Calculated properties

When Ti3ZnAlIn intermetallic in I4/mmm is calculated with hybrid DFT (HSE06), the volume is 16.7 Å³ per atom.